Calculated properties

LDA on r²SCAN geometries run on IrAl (space group Pm-3m), slip by [001] on (100) (remark: not checked against measurements) finished: unstable stacking fault energy γ_usf with relaxation only normal to the slip plane = 1522 mJ/m²
HISS run on substitutional fluorine impurity (F_O) in amorphous In-Ga-Zn-O of composition In:Ga:Zn = 5:1:6 (remark: a learned potential made the glass; not checked against measurements) finished: O vacancy filling energy standard deviation across sites (½F₂ as the source, initial charge 0, final charge +1, Fermi energy at the CBM) = 0.54 eV
transition-state theory on rev-vdW-DF2//r²SCAN+rVV10 run on amorphous SiO2 with 4.1 OH per nm², tetrakis(dimethylamido)hafnium adsorbed on a full inhibitor layer of trimethoxy(phenyl)silane (bound by SiPh(OMe)3 + H* → SiC8H11O2* + CH4O; 2.1 per nm²), less one molecule per cell,, 1.45 nm² cell, gas at 10 Pa (remark: not checked against measurements; one patch of a glass that a learned potential made; the reference layer relaxed to a lower form; the slab has a lower form; with estimated vibrations) finished: log10 of the equilibrium site occupancy (fraction of sites) by the intact molecule at 250 °C, neglecting reactions = -7.2
harmonic transition-state theory on RPBE//rev-vdW-DF2 run on the reaction SiI3OCH(CH3)2* → SiI2OCH(CH3)2* + I* on Si-terminated C54-TiSi2(111) finished: log10(k_rev/s⁻¹) at 300 °C, per site at unit coverages = 1.8, log10 of the probability of reaction per surface impingement from the gas at 300 °C = -12.9
PBEsol ΔSCF on HSE06 geometries run on Al₂O₃ on SiO₂/Si(001), O atom (bonded to 2 Si at 1.62 to 1.63 Å with an angle of 114°; 1.9 Å into the amorphous SiO2 from the SiO2/Al2O3 interface nearest the channel's upper face) in a stack (remark: atoms' shifts narrowly missed their lab check; one small model of the interface) finished: O 1s BE shift (vs. mean line inside the a-SiO₂ on top of the channel) = 0.24 eV, oxygen 1s chemical shift excluding final-state screening, referred to the average photoemission line inside the amorphous SiO₂ on the upper surface of the channel = 0.23 eV, O 1s final-state shift vs. the mean peak position inside the a-SiO₂ on the channel's top face = 0.01 eV
r²SCAN+rVV10 run on formerly bare TiN(100) after exchanging 8.4 N per nm² for F at 3 F per N, reaction N(surface) + 3/2 F2(g) → 3 F(surface) + 1/2 N2(g), 0.71 nm² cell (remark: not checked against measurements; a rebuilt layer, which a real surface needn't reach) finished: integral reaction energy at this coverage, averaged from zero coverage = -10.85 eV
r²SCAN with semicore states run on a-In–Ga–Zn–O with cation ratio In:Ga:Zn = 1:2:1, Zn atom (bonded to 4 O at 1.94 to 2.02 Å), defect-free, quenched sample 3 (remark: such values missed their lab check; a learned potential made the glass; the sign means little, as η is near 1) finished: C_Q(⁶⁷Zn) = -16.7 MHz
rev-vdW-DF2//r²SCAN+rVV10 run on pristine Ru(0001), HfCl4 adsorbed on a full inhibitor layer of butanal (bound by butanal → C4H7O* + ½ H2; 3.8 per nm²), less one molecule per cell,, 1.57 nm² cell (remark: not checked against measurements; the inhibitors move aside, over an unknown barrier) finished: ΔE_ads for the molecularly adsorbed state (negative = stable) = -2.11 eV
RPBE//rev-vdW-DF2 run on reaction CO* → C* + O* on Si-terminated MnP-type RhSi(011) (axes b < a < c) (remark: not checked against measurements) finished: reaction energy E_rxn, non-interacting separate adsorbates = 1.65 eV
PBE0-D3(BJ) run on gaseous [Zn(OEt)2]2 finished: dipole moment = 1.58 D, orbital energy of the HOMO = -6.95 eV, calculated E_gap (HOMO-LUMO) = 6.20 eV, zero point energy = 738.0 kJ/mol, standard absolute molar entropy, 298 K = 645 J/(mol K), harmonic frequency of the strongest IR band = 1157 cm^-1
rev-vdW-DF2 run on (2×1)-reconstructed Si(100) surface with each dimer capped by one OH and one H and all OH on the same side of the row, band of the antisymmetric deformation of CH3 bonded to Si (6 modes per cell) at the reacting site after the step O-H* + SiMe3(NMe2) → O-SiMe3* + HNMe2, 1.2 nm² cell (remark: not checked against measurements; the product may have lower forms) finished: IR intensity per cell with the field normal to the surface = 7.3 km/mol
LAK + Boltzmann transport with a constant mean free path run on shandite-type Ni₃Sn₂S₂, r2SCAN structure (remark: not checked against measurements) finished: orbital contribution to the transverse MR ratio (3-axis avg., B·λ = 100 T·nm) = 1.5 %, orbital contribution to the transverse MR ratio (3-axis avg., B·λ = 1000 T·nm) = 44 %, longitudinal orbital MR ratio [ρ(B) − ρ(0)]/ρ(0) at Bℓ = 100 T nm, three-axis mean = 1.3 %, longitudinal orbital MR ratio [ρ(B) − ρ(0)]/ρ(0) at Bℓ = 1000 T nm, three-axis mean = 23 %
transition-state theory on RPBE//r²SCAN+rVV10 run on Cl-terminated Si(001)-(2×1) with one subsurface Ge atom directly below the reaction site, reaction SiCl2(g) + Cl* → SiCl3* (insertion in a surface bond) at a surface Si atom, 2.36 nm² cell (remark: not checked against measurements) finished: log rate (base 10, s⁻¹ per free site) with the gas at 1 Torr as the initial state, at 400 °C = -6.9, log rate (base 10, s⁻¹ per free site) with the gas at 1 Torr as the initial state, at 600 °C = -5.0, log rate (base 10, s⁻¹ per free site) with the gas at 1 Torr as the initial state, at 800 °C = -3.7, log rate (base 10, s⁻¹ per free site) with the gas at 1 Torr as the initial state, at 1000 °C = -2.8
r²SCAN + SOC + Boltzmann transport with a constant mean free path run on HfBe5 (space group P6/mmm), r2SCAN structure (remark: not checked against measurements) finished: orbital contribution to the transverse MR ratio (3-axis avg., B·λ = 100 T·nm) = 1.5 %, orbital contribution to the transverse MR ratio (3-axis avg., B·λ = 1000 T·nm) = 68 %, longitudinal orbital MR ratio [ρ(B) − ρ(0)]/ρ(0) at Bℓ = 100 T nm, three-axis mean = 0.33 %, longitudinal orbital MR ratio [ρ(B) − ρ(0)]/ρ(0) at Bℓ = 1000 T nm, three-axis mean = 5.9 %
HSE06 run on wurtzite gallium mononitride, V_N-Sc_Ga pair, net spin 0 μB at charge +1 and 1 μB at charge 0 finished: mass-weighted atomic displacement between the relaxed +1 and 0 charge states = 2.32 amu^½ Å, maximum atomic displacement between charge states +1 and 0 = 0.13 Å
transition-state theory on rev-vdW-DF2//r²SCAN+rVV10 run on OH-terminated a-WO₃ (4.1 OH/nm²) as a model for tungsten native oxide, reaction [C4H12NSi]H* + Ru(EtCp)2 → [C4H12NSi]Ru(EtCp)* + EtCpH (Ru(EtCp)2 = bis(ethylcyclopentadienyl)ruthenium) at a full inhibitor layer of bis(dimethylamino)dimethylsilane (bound by SiMe2(NMe2)2 + 2 H* → SiC4H13N* + C2H7N; 2.0 per nm²), less one molecule per cell,, 1.46 nm² cell, gas at 10 Pa (remark: not checked against measurements; one patch of a glass that a learned potential made; with estimated vibrations) finished: lg(k/s⁻¹) for the reaction starting from the adsorbed state, 250 °C = -19.7